amorphous InGaZnO4 of low density (5.24 g/cm³), Zn atom (bonded to 4 O; 3.73 Å from the defect) at an O vacancy (charge +2; the missing O was bonded to 1 In, 2 Ga and 1 Zn; nearest metals Ga at 1.9 Å, Ga at 2.0 Å, Zn at 2.1 Å, In at 2.5 Å and Zn at 3.7 Å)
functional: r2SCAN
remark: not checked against measurements; a learned potential made the glass; includes a lasting rearrangement of the glass; without the cell's charged background, about 0.2 eV higher per unit of positive charge; with the core hole its sign may differ
initial-state Zn 1s binding-energy shift (relative to its element's mean in the defect-free film): 0.16 eV
initial-state Zn 1s binding-energy shift (relative to the same atom without the defect): 0.33 eV